Computed values

Task: estimate the r2SCAN+SOC result for LuZr2N3 (lutetium zirconium nitride) (I4/mmm).
Answer: mean density of states in a window of roughly ±0.2 eV centred on EF 0.255 states/eV per atom

Q: What does HSE06+BSE give for Mg3CaO4 (magnesium calcium oxide) (Cmmm)?
A: The n at 589 nm including e–h interaction is 1.828.